Computed values

Compound	Symmetry	Case	Functional	Remark	Substitutional energy [eV]
CaCu₃	R-3m	Cd substituting for Ca, 1 in 8	SCAN+rVV10	doubtful: it includes the strain energy of another functional's geometry	1.33
B₄P₂AsSb	P-4m2	S substituting for As, 1 in 8	r²SCAN+D3(BJ)	doubtful	1.10
AlB2-type yttrium diboride	P6/mmm	Gd substituting for Y, 1 in 18	r2SCAN	-	0.41
chalcopyrite zinc silicon arsenide	-	Ge substituting for Si, 1 in 8	HSE06	doubtful: it includes the strain energy of another functional's geometry	0.19
Sc3Pd7	P-1	Co substituting for Pd (site 4 of 4), 1 in 21	PBEsol	-	1.59
cubic Laves phase TiCo₂	-	Pt substituting for Co, 1 in 16	PBEsol	-	-0.31
L12 AuCu₃	-	Zn substituting for Au, 1 in 8	HSE06	-	0.12
MoP	P3m1	W substituting for Mo, 1 in 18	TM	doubtful: it includes the strain energy of another functional's geometry	0.51